First-principles data

W3MoS5Se3 (space group P3m1), Sb substituting for Se (site 1 of 3), 1 in 9; AM05 (remark: doubtful: it includes the strain energy of another functional's geometry); substitutional energy 2.30 eV
GaAs; HSEsol; calculated Eg^dir 1.191 eV [experiment: band gap = 1.42 eV (300 K, bulk)]